Calculated properties

According to r2SCAN+U, K2WF7 in C2/c has an effective density of states at the valence band edge at 300 K of 1.2e+21 cm⁻³, a splitting between the top valence band and the next same-spin band of 0.00 eV and a splitting between the highest spin-up and highest spin-down valence states of 2.99 eV.
According to r2SCAN+rVV10, Cs3LaNp2Se6 in C2/m has an effective density of states at the valence band edge at 300 K of 4.7e+19 cm⁻³, a splitting between the top valence band and the next same-spin band of 0.00 eV and a splitting between the highest spin-up and highest spin-down valence states of 1.63 eV.
At the r2SCAN level, Cs2Ba2PuO6 in C2/m shows an effective density of states at the valence band edge at 300 K of 7.8e+20 cm⁻³, a splitting between the top valence band and the next same-spin band of 0.77 eV and a splitting between the highest spin-up and highest spin-down valence states of 1.30 eV.
According to r2SCAN+rVV10, LaAmCl6 in P-6 has an effective density of states at the valence band edge at 300 K of 1.6e+20 cm⁻³, a splitting between the top valence band and the next same-spin band of 0.07 eV and a splitting between the highest spin-up and highest spin-down valence states of 0.84 eV.
According to r2SCAN, RuP3O9 in P21/c has an effective density of states at the valence band edge at 300 K of 3e+20 cm⁻³, a splitting between the top valence band and the next same-spin band of 0.00 eV and a splitting between the highest spin-up and highest spin-down valence states of 0.37 eV.
According to r2SCAN+U, Li4CrVO6 in C2 has an effective density of states at the valence band edge at 300 K of 4.3e+20 cm⁻³, a splitting between the top valence band and the next same-spin band of 0.08 eV and a splitting between the highest spin-up and highest spin-down valence states of 1.28 eV.
According to r2SCAN+rVV10, CmPoBr in P4/nmm has an effective density of states at the valence band edge at 300 K of 1.6e+19 cm⁻³, a splitting between the top valence band and the next same-spin band of 0.00 eV and a splitting between the highest spin-up and highest spin-down valence states of 0.34 eV.
At the r2SCAN+U+rVV10 level, TlMoH2Br8 in P-1 shows an effective density of states at the valence band edge at 300 K of 6.5e+19 cm⁻³, a splitting between the top valence band and the next same-spin band of 0.85 eV and a splitting between the highest spin-up and highest spin-down valence states of 0.48 eV.